DFT results

Q: What does r2SCAN meta-GGA give for NiIrGa [Cm]?
A: The computed band gap with SOC is 0.00 eV.

Q: What does r2SCAN meta-GGA give for rhombohedral NaHoS2 [R-3m]?
A: The effective mass of electrons in the (001) plane is 0.48 m₀ and the electron effective mass along the c axis is 0.72 m₀.

Q: What does r2SCAN meta-GGA give for cubic ScHfNiIr [F-43m]?
A: The Sc 3d contribution to N(EF) in states per eV per Sc atom is 0.44, the Hf 5d contribution to N(EF) in states per eV per Hf atom is 0.64, the Ni 3d contribution to N(EF) in states per eV per Ni atom is 0.67 and the Ir 5d contribution to N(EF) in states per eV per Ir atom is 0.38.

Task: estimate the r2SCAN meta-GGA result for rhombohedral Ac2H4Se [R-3m].
Answer: average volume of actinium atoms by Bader partitioning 23.9 Å3, average volume of hydrogen atoms by Bader partitioning 10.3 Å3 and average volume of selenium atoms by Bader partitioning 33.1 Å3